DFT results

PBEsol gives ScCsTe2 [P6_3/mmc] an enthalpy of formation of -1.2 eV per atom. PBEsol gives Al3Mn2Os [P4/mmm] an enthalpy of formation of -0.3 eV per atom.